With transition-state theory on r2SCAN+rVV10, we obtain for the reaction AlEt3 → AlEt2* + Et* (AlEt3 = triethylaluminium) at a full inhibitor layer of (dimethylamino)trimethylsilane (bound by SiMe3(NMe2) → SiC5H14N* + ½ H2; 1.9 per nm²) on clean Ru(0001) surface (1.57 nm² cell, gas at 10 Pa) (remark: not checked against measurements; from a constrained structure, not a true saddle; the inhibitors move aside, over an unknown barrier; the top may be a constrained point on the way into the layer; with estimated vibrations) an Arrhenius activation energy of the surface reaction starting from the adsorbed state at 250 °C of 0.99 eV, a log10(A / s⁻¹) for the reaction from the adsorbed state at 250 °C of 14.4, a log10 of the forward rate constant from the adsorbed state (s⁻¹) at 250 °C of 4.9, a log10 of the backward rate constant (s⁻¹) at 250 °C of -0.3 and a base-10 logarithm of the per-site forward rate in s⁻¹ at 250 °C, assuming no reverse reaction of -1.7.

With r2SCAN+rVV10, we obtain for O-deficient, Dy-doped monoclinic Hf<sub>0.5</sub>Zr<sub>0.5</sub>O<sub>2</sub> (P21/c), 12.5% of cation sites holding Dy and 3.12% of O sites empty for charge neutrality (stress-free, one quasi-random Hf14Zr14Dy4O62 cell) an average transverse effective charge Z*<sub>T</sub> of Dy of 3.95 e, an average transverse effective charge Z*<sub>T</sub> of Hf of 5.12 e, an average transverse effective charge Z*<sub>T</sub> of Zr of 5.19 e and an average transverse effective charge Z*<sub>T</sub> of O of -2.58 e.

With HSE06 on r2SCAN geometries, we obtain for an O atom (bonded to 2 In and 1 Ga; 2.55 Å from the defect) at interstitial H (charge -1; as H on metal; nearest metals Zn at 1.7 Å, In at 1.8 Å, Ga at 2.9 Å, Zn at 3.0 Å and In at 3.2 Å) in amorphous InGaZnO<sub>4</sub> (remark: such values missed their lab check; a learned potential made the glass; usually not the lowest form at this charge; includes a lasting rearrangement of the glass) an oxygen-17 quadrupolar coupling C_Q of 5.15 MHz.

With ωB97M-V//ωB97X-D3(BJ), we obtain for the gas-phase dissociative electron attachment e⁻ + ZnH(NHtBu) → ZnH⁻ + NHtBu (remark: not checked against measurements) a thermodynamic threshold energy at 0 K of 2.54 eV.

Calculations on the gas-phase reaction Bi(OMe)3 → BiH(OMe)2 + HCHO with PBE0-D3(BJ) (remark: not checked against measurements) yield a 298 K reaction enthalpy of 132.5 kJ mol⁻¹ and an entropy of reaction at 298 K and 1 bar of 161 J/(mol K).

Calculations on the elementary step SiFN(CH<sub>3</sub>)<sub>2</sub>* → N(CH<sub>3</sub>)<sub>2</sub>* + SiF* on Si-terminated RhSi(011) in the MnP structure (b < a < c setting) with RPBE//rev-vdW-DF2 yield an activation energy (E<sub>a</sub>) relative to the adsorbed reactant state of 0.46 eV.

Calculations on an In atom (neighbours O at 2.09, 2.12, 2.19, 2.19, 2.25 and 2.29 Å; nearest metal Ga at 2.77 Å; 2.64 Å from the defect) at interstitial H (charge 0; as H on metal; nearest metals Zn at 1.7 Å, In at 2.6 Å, In at 2.7 Å, Zn at 3.0 Å and Ga at 3.0 Å) in amorphous In-Ga-Zn oxide (In:Ga:Zn = 3:1:2) with r²SCAN (remark: a learned potential made the glass; the structure isn't a minimum in HSE06; this method's Ga and In couplings were 30 to 70% too small in two measured radicals; the isotropic part lacks core polarization; this form is never the stable one in HSE06) yield an isotropic part of the ¹¹⁵In hyperfine tensor of -76.7 MHz, a ¹¹⁵In HFCC (smallest-magnitude principal component) of -74.8 MHz, a principal value of A(¹¹⁵In) with the second-largest magnitude of -75.7 MHz and a ¹¹⁵In A-tensor principal value (largest by absolute value) of -79.5 MHz.

With r²SCAN, we obtain for tetragonal ZrO<sub>2</sub> (P42/nmc) doped with nitrogen on 3.12% of the anion sites, charge-balanced by oxygen vacancies on 1.56% of the O sites (clamped to the polar phase's (111) plane at +2% biaxial strain, in its own lowest orientation, Zr32O61N2 cell) (remark: the same calculation in r2SCAN+rVV10 missed its lab check; the tetragonal cell is distorted, and is tetragonal only on average; functionals disagree widely) a mean static dielectric constant at fixed strain of 33.4, a static permittivity normal to the film at fixed strain, with its fourfold axis at about 55° to the film's normal of 29.1, a smallest principal value of ε<sub>r</sub>^S (static) of 19.7, an intermediate principal value of the clamped static dielectric tensor of 34.8 and a maximum principal value of the clamped static dielectric tensor (constant strain) of 45.7.

With harmonic transition-state theory on r2SCAN+rVV10//rev-vdW-DF2, we obtain for the step CH<sub>3</sub>OH* + F* → CH<sub>3</sub>O* + HF* on Mo(110) with a preadsorbed F coverage of 10.7 nm⁻² (1.12 nm² cell) (remark: the same calculation in rev-vdW-DF2 missed its lab check on clean surfaces' barriers; the layer rearranges into a lower form than its reference; the layer rearranges into a higher form than its reference, and a lower one may exist; the layer has a lower arrangement that the search missed) a log10 of the site-normalized forward rate constant in s⁻¹ at unit coverages, 200 °C of 7.4, a log10 of the site-normalized forward rate constant in s⁻¹ at unit coverages, 300 °C of 8.5 and a log10 of the site-normalized forward rate constant in s⁻¹ at unit coverages, 400 °C of 9.2.

With r²SCAN, we obtain for polar orthorhombic Hf<sub>0.5</sub>Zr<sub>0.5</sub>O<sub>2</sub> (space group Pca2₁) ((001) film at +1% biaxial strain, one quasi-random Hf16Zr16O64 cell, single domain, axis 1 the long one and 3 along the polarization as counted from fluorite) (remark: not checked against measurements) an elastic constant C<sub>11</sub> of 312 GPa, an elastic constant C<sub>22</sub> of 391 GPa, an elastic constant C<sub>33</sub> of 378 GPa, an elastic constant C<sub>23</sub> of 120 GPa, an elastic constant C<sub>13</sub> of 86 GPa and an elastic constant C<sub>12</sub> of 108 GPa.

Calculations on ZrCp(NMe2)3 adsorbed on bare rutile TiO2(110) (coverage 0.87 per nm², reacted: split into ZrC9H17N2 (on O and Ti) and C2H6N (on Ti), 1 Zr-N bond opened) with rev-vdW-DF2//r2SCAN+rVV10 (remark: not checked against measurements; depends on the slab's thickness; other products may be lower) yield an energy change on reactive adsorption of the gas-phase molecule (negative if exothermic) of -3.61 eV.

With r²SCAN, we obtain for Hf<sub>2</sub>Ni<sub>2</sub>Sn in P4/mbm, no. 127 (remark: not checked against measurements; the lattice has imaginary phonons at 295 K in one or more functionals) a total Fermi surface area, summed over both spins of 17.9 Å⁻², an average Fermi velocity of 5.30 ×10⁵ m/s and a DOS at E<sub>F</sub> of 0.369 states/(eV atom).